{"formula": "monoclinic Pd5NiGe4", "sg": "No. 6", "case": "under uniaxial strain of +0.75% in the [100] direction", "xc": "r2SCAN", "distance from palladium to the furthest atom in its first coordination sphere [Å]": 3.214, "mean transverse strain ε_trans [%]": -0.357}
{"formula": "monoclinic PdSnTeSe3", "sg": "No. 4", "case": "under uniaxial strain of -2% in the [010] direction", "xc": "r2SCAN", "distance from palladium to the furthest atom in its first coordination sphere [Å]": 2.820, "mean transverse strain ε_trans [%]": 0.619}
{"formula": "monoclinic Mn3FePd4", "sg": "No. 10", "case": "(001) biaxial strain, ε = +1%", "xc": "PBEsol", "distance from palladium to the furthest atom in its first coordination sphere [Å]": 2.924, "strain perpendicular to the (001) plane [%]": -0.734}
{"formula": "MnPd4Cu3Ni", "sg": "Fmm2", "case": "at 2 GPa", "xc": "PBEsol", "distance from palladium to the furthest atom in its first coordination sphere [Å]": 2.778, "volumetric strain [%]": -1.058}
{"formula": "monoclinic PdNb2Te6", "sg": "No. 12", "case": "under uniaxial strain of -3% in the [010] direction", "xc": "r2SCAN+rVV10", "distance from palladium to the furthest atom in its first coordination sphere [Å]": 2.647, "mean transverse strain ε_trans [%]": 0.659}
{"formula": "monoclinic Pd2CoSn4", "sg": "No. 12", "case": "(001) biaxial strain, ε = +3%", "xc": "r2SCAN", "distance from palladium to the furthest atom in its first coordination sphere [Å]": 3.575, "strain perpendicular to the (001) plane [%]": -3.739}
{"formula": "Pd4AuCuSn4", "sg": "Pm", "case": "+2.4% uniaxial strain along [010]", "xc": "r2SCAN", "distance from palladium to the furthest atom in its first coordination sphere [Å]": 3.077, "mean transverse strain ε_trans [%]": -0.804}
{"formula": "HfPdNi2Si4", "sg": "Pm", "case": "+1.2% uniaxial strain along [001]", "xc": "PBEsol", "distance from palladium to the furthest atom in its first coordination sphere [Å]": 3.089, "mean transverse strain ε_trans [%]": -0.478}
{"formula": "PdSe2", "sg": "P21/c", "case": "-2% biaxial strain in the (010) plane", "xc": "rVV10", "distance from palladium to the furthest atom in its first coordination sphere [Å]": 2.526, "strain perpendicular to the (010) plane [%]": 1.005}
{"formula": "orthorhombic Ba2CuPd3Zn4", "sg": "No. 21", "case": "under uniaxial strain of +1% in the [100] direction", "xc": "r2SCAN", "distance from palladium to the furthest atom in its first coordination sphere [Å]": 2.578, "mean transverse strain ε_trans [%]": -0.374}